First-principles data

[r2SCAN] non-crystalline InGaZnO₄ formed by cooling at 270 kelvin per picosecond, Zn atom (bonded to 4 O and 1 H; to 4 O without the defect; 2.10 Å from the defect) at interstitial H (charge -1; as H on metal; nearest metals In at 1.8 Å, Zn at 2.1 Å, In at 2.8 Å, Ga at 3.1 Å and Zn at 3.3 Å) (remark: such values missed their lab check; a learned potential made the glass; usually not the lowest form at this charge; includes a lasting rearrangement of the glass; the sign means little, as η is near 1): quadrupole coupling C_Q of ⁶⁷Zn = -24.5 MHz, field-gradient asymmetry η = 0.97
[HSE06 on r2SCAN geometries] amorphous In-Zn-O with In:Zn = 1:3, Zn atom (neighbours O at 1.89, 1.99, 2.00 and 2.02 Å; nearest metal Zn at 2.61 Å; 3.93 Å from the defect) at interstitial H (charge +1; as a hydroxyl; nearest metals Zn at 2.5 Å, In at 2.6 Å, Zn at 2.6 Å, Zn at 2.6 Å and Zn at 2.6 Å) (remark: such values missed their lab check; a learned potential made the glass): quadrupole coupling C_Q of ⁶⁷Zn = -17.8 MHz, field-gradient asymmetry η = 0.68
[LAK on r2SCAN geometries] amorphous In-Ga-Zn oxide (In:Ga:Zn = 5:1:6), Zn atom (bonded to 4 O; to 5 O without the defect; 2.38 Å from the defect) at an O vacancy holding two H (charge +2; as one H on metal and a hydroxyl; the missing O was bonded to 1 In and 3 Zn; nearest metals Zn at 1.8 Å, In at 2.0 Å, Zn at 2.4 Å, Zn at 2.4 Å and In at 3.6 Å) (remark: such values missed their lab check; a learned potential made the glass; includes a lasting rearrangement of the glass): quadrupole coupling C_Q of ⁶⁷Zn = 26.4 MHz
[HSE06 on r2SCAN geometries] amorphous mixed oxide of indium, gallium and zinc in the atomic proportions 1:3:6, Zn atom (bonded to 4 O; 3.53 Å from the defect) at an O vacancy (charge +2; the missing O was bonded to 1 Ga and 2 Zn; nearest metals Ga at 1.8 Å, Zn at 2.6 Å, Zn at 3.0 Å, Zn at 3.3 Å and Zn at 3.5 Å) (remark: such values missed their lab check; a learned potential made the glass; includes a lasting rearrangement of the glass): quadrupole coupling C_Q of ⁶⁷Zn = 21.3 MHz
[HSE06 on r2SCAN geometries] amorphous mixed oxide of indium, gallium and zinc in the atomic proportions 1:1:4, Zn atom (bonded to 3 O; 3.74 Å from the defect) at an O vacancy (charge 0; the missing O was bonded to 1 In, 1 Ga and 1 Zn; nearest metals In at 1.1 Å, Zn at 1.8 Å, Ga at 2.9 Å, Zn at 3.1 Å and Zn at 3.3 Å) (remark: such values missed their lab check; a learned potential made the glass): quadrupole coupling C_Q of ⁶⁷Zn = 54.5 MHz